{"compound": "Al vacancy near the interface of SiO₂ on polar Al₀.₂₅Ga₀.₇₅N surfaces", "system": "at 5.9 Å into Al₀.₂₅Ga₀.₇₅N off interface 1, the Al₀.₂₅Ga₀.₇₅N (0001) metal-polar face bordering SiO₂, with bonds to 4 N", "method": "HSE", "remark": "one site in one model; a metastable level; a broken-symmetry spin state; this method missed its lab check; includes rebonding", "vertical level above valence band of Al0.25Ga0.75N (charge +1 to 0) [eV]": 1.16, "relaxation energy after the vertical transition (charge +1 to 0) [eV]": 0.61, "mass-weighted displacement ΔQ between the charge states (+1/0) [amu^½ Å]": 2.6}